DFT results

Formula & Case & Method & Remark & Binding energy Eb of the hafnium 4f7/2 level with respect to the vacuum level of the surface without adsorbates (calibrated to one measured line) [eV] \\
\hline
pristine (-111) facet of m-HfO2 & surface Hf atom (bonded to 6 O, and to Si of the adsorbate; 1.1 Å below the adsorbate-free surface's top heavy atom) beside the adsorbed product of the step SiCl3* → SiCl2* + Cl* (earlier: Si2Cl6 dissociates at its bond to SiCl3; SiCl3 = trichlorosilyl), surface coverage 0.76 nm⁻² & PBEsol ΔSCF on r²SCAN+rVV10 geometries & its lab check passed, but had no case like this; its calibration, in a metal, may not carry over; the product may have lower forms; less sure for a transition metal in a compound & 21.24 \\